MgNi11 [C2/m] | DFT-r2SCAN | log moment slope with log volume 0.94 | hydrostatic bulk modulus 191 GPa
GdPdIn [P-62m] | DFT-r2SCAN | log moment slope with log volume 0.09 | hydrostatic bulk modulus 92.1 GPa
V2ZnAl [P4/mmm] | DFT-r2SCAN | log moment slope with log volume 1.85 | hydrostatic bulk modulus 117 GPa
Y2CoAl3 [P63/mmc] | DFT-r2SCAN | log moment slope with log volume 2.20 | hydrostatic bulk modulus 86.9 GPa
NaSr3PdO6 [R-3c] | DFT-r2SCAN | log moment slope with log volume 0.09 | hydrostatic bulk modulus 103 GPa
Sc7Ga2Te2 [Imm2] | DFT-r2SCAN | log moment slope with log volume 1.15 | hydrostatic bulk modulus 72.3 GPa
La2CrAl3 [R-3m] | DFT-r2SCAN | log moment slope with log volume 0.54 | hydrostatic bulk modulus 66.4 GPa
Sc2MgC [R-3m] | DFT-r2SCAN | log moment slope with log volume 0.70 | hydrostatic bulk modulus 66.2 GPa